Computed values

[DFT (r2SCAN)] Sr2Ca3Pd2 [C2/m]: elastic modulus c11 = 32.5 GPa, elastic modulus c12 = 24.2 GPa, elastic modulus c13 = 15.1 GPa, elastic modulus c22 = 50.7 GPa, elastic modulus c23 = 20.5 GPa, elastic modulus c33 = 36.6 GPa